DFT results

Zr(NEtMe)4 adsorbed on bare β-Ga2O3(010), coverage 0.49 per nm², intact by r2SCAN+rVV10 (remark: not checked against measurements; partly dissociated, with a bond stretched by over 18%; the surface is metastable, as it has a lower form; a bond of the surface opens) -> adsorption energy (negative if bound) -5.87 eV
the aqueous equilibrium [Cu(NH3)(H2O)2]⁺ ⇌ [Cu(NH3)(OH)] + H2O + H⁺ by ωB97M-V/SMD//B3LYP-D4 with no outer waters and a literature proton hydration energy (remark: this method missed its lab check; the method's mean absolute error on like measurements is 4.1 log units) -> −log₁₀ K_a (T = 25 °C) 6.1, standard molar Gibbs energy of reaction at 25 °C 34.8 kJ mol⁻¹
B in place of one Al atom in the top plane of the Al/Co-terminated CoAl(110) surface by rev-vdW-DF2 (remark: this method missed its lab check on pure metals) -> substitution energy of B for Al (B referenced to gas-phase BH3 minus 3/2 H2, Al to solid Al) 0.63 eV, segregation energy E_seg with respect to the same type of site at a depth of 4.1 Å (negative if this site is favoured) -0.15 eV
amorphous SiO2 surface bearing 4.1 OH per square nanometer, etch step (*O)2Si(OH)2 + H2O(g) → (*O)Si(OH)3 + *OH (H2O breaking the Si-O back bond, with a neighbouring group of the surface as the proton's relay; once the site has reacted with 1 H2O), at the silicon atom originally bound to oxygen at 1.61, 1.63, 1.63 and 1.63 Å, with the 1.63 Å bond being cleaved, 1.45 nm² slab model by HSE06-D3(BJ)//r2SCAN+rVV10 (remark: not checked against measurements; one patch of a glass that a learned potential made; one site of one small amorphous model; the surface is metastable, as it has a lower form) -> E_ads = E(surface + reactant) − E(surface) − E(reactant) -0.70 eV, energy of the product state with respect to the non-interacting reactants -0.25 eV
low-density a-InGaZnO4 model with ρ = 4.75 g·cm⁻³, O atom (bonded to 2 Ga and 1 Zn; 3.28 Å from the defect) at interstitial H (charge +1; as a hydroxyl; nearest metals Zn at 2.4 Å, Ga at 2.5 Å, Zn at 2.7 Å, Zn at 3.3 Å and Zn at 3.3 Å) by r²SCAN (remark: not checked against measurements; a learned potential made the glass; includes a lasting rearrangement of the glass; without the cell's charged background, about 0.2 eV higher per unit of positive charge; with the core hole its sign may differ) -> initial-state O 1s binding energy relative to the average for oxygen in the defect-free film 0.11 eV, O 1s binding energy shift without final-state effects, relative to the same atom in the absence of the defect 0.20 eV
β-WB by TASK (remark: not checked against measurements) -> ballistic-limit conductance per cross-sectional area, current crossing the (001) plane 1.23 ×10¹⁵ S/m², ballistic-limit conductance per cross-sectional area, current crossing the (100) plane 0.905 ×10¹⁵ S/m², ballistic-limit conductance per cross-sectional area, current crossing the (010) plane 0.968 ×10¹⁵ S/m², ballistic-limit conductance per cross-sectional area, current crossing the (110) plane 0.925 ×10¹⁵ S/m², ballistic-limit conductance per cross-sectional area, current crossing the (101) plane 1.05 ×10¹⁵ S/m², ballistic-limit conductance per cross-sectional area, current crossing the (011) plane 1.19 ×10¹⁵ S/m²
fluorine substituting for oxygen in amorphous indium gallium zinc oxide (In:Ga:Zn = 5:1:6), in place of an O atom that was bonded to Zn at 2.02 and 2.03 Å and In at 2.17 and 2.19 Å, Fermi level at the bottom of the conduction band, with 1/2 F2 and 1/2 O2 as references by HSE (remark: a learned potential made the glass; not checked against measurements; one site in one model) -> E_f (q = +1) -1.32 eV, E_f (q = -1) -0.01 eV
clean TiN(100) slab, surface Ti atom (bonded to 5 N, and to Cl of the adsorbate; level with the adsorbate-free surface's top heavy atom; one of 2 alike) beside the adsorbed product of the step MoO2Cl2 → MoO2Cl* + Cl*, at a coverage of 0.86/nm² by r2SCAN+rVV10 (remark: the product may have lower forms) -> min. Ti-N bond distance 2.10 Å, d_max(Ti–N) 2.14 Å, Ti(surface)-Cl(adsorbate) bond distance 2.57 Å
pristine p(2×2)-reconstructed Ge(100) with buckled dimers, F atom (bonded to Ge of the surface; one of 3 alike) of reacted ClF3 (split into Cl (on Ge) and 3 × F (on Ge)), at a coverage of 0.78/nm² by r2SCAN on r2SCAN+rVV10 geometries (remark: other products may be lower) -> Bader effective charge of fluorine in the ground state -0.70 e, q_Bader(F) with the core hole (hole charge included) 0.01 e, adsorbate Bader electron gain in the core-hole state (overstates charge transfer) 0.24, range (max − min) of F 1s shifts over like atoms in the initial-state approximation 0.07 eV
RuBr3 + O channel of gas-phase RuOBr3 dissociation by B2GP-PLYP-D3(BJ)//ωB97X-D3(BJ) (remark: not checked against measurements) -> 0 K bond dissociation energy 4.75 eV
C (Fd-3m), Mg on C's site, charge -2, no free-carrier scattering, 1e20 defects/cm³ by HSE06 (partly with r2SCAN force constants) + T-matrix and Boltzmann transport (remark: the same calculation in r2SCAN missed its lab check on dopants that give free carriers; from a small supercell, whose images affect the defect strongly) -> 200 K lattice thermal conductivity 1450 W m⁻¹ K⁻¹, 400 K lattice thermal conductivity 569 W m⁻¹ K⁻¹, 600 K lattice thermal conductivity 462 W m⁻¹ K⁻¹
the reaction MoO(OH)Cl2* + H* → MoOCl2* + H2O* on Si-terminated hexagonal MoSi2(10-11) by r2SCAN+rVV10//rev-vdW-DF2 (remark: the same calculation in rev-vdW-DF2 missed its lab check) -> energy barrier measured from the isolated adsorbed reactants 1.83 eV
Al(CH3CH(CH2)CH3)2I → Al(CH3CH(CH2)CH3)I + CH3CH(CH2)CH3 (all species adsorbed, Al3Sc(111), Al/Sc termination) by optB88-vdW//rev-vdW-DF2 (remark: this method puts whole depositions too far uphill; an adsorbate has partly split) -> energy change of the surface reaction, each species adsorbed on its own 0.01 eV
otherwise clean AlN(10-10), reaction C2H5* + H* → C2H6(g) (recombinative desorption) at two bonded surface atoms (Al-C2H5 and N-H), 1.23 nm² cell by RPBE//r2SCAN+rVV10 (remark: not checked against measurements) -> reaction energy including product desorption 0.84 eV, ΔE(ads. products), pre-desorption reaction energy 0.98 eV, product desorption energy -0.14 eV
monoclinic ZrO2 (P21/c), complex formed by hydrogen at an interstitial site and a substitutional nitrogen impurity at the oxygen site, charge +2, at a 3-fold site of O, C1 symmetry, local vibrational mode: the 2nd highest of 3, a bend or wag of H across its bond to N by HSE06 at r2SCAN's lattice -> ω_harm 1480 cm-1
I-transfer step from adsorbed RuI3 to the Ru(0001) surface, RuI3* → RuI2* + I* by optB88-vdW//rev-vdW-DF2 (remark: this method puts whole depositions too far uphill) -> energy change of the surface reaction, each species adsorbed on its own -0.28 eV